Within PET-OMAD-S (machine-learned potential), a free-standing 2D crystal of ordered Sc$_2$SeTe$_{0.5}$S$_{1.5}$ is found to have an alloy formation energy referenced to the corresponding Sc$_2$SeTe$_2$ and Sc$_2$SeS$_2$ sheets of 0.166 meV/atom.